- Y₃Au₃Ag₃Al₂Ga in Imm2, No. 44: TM (remark: doubtful: it includes the strain energy of another functional's geometry) mixing energy relative to YAuAgAl and YAuAgGa in the F4̄3m structure -2.998 meV/atom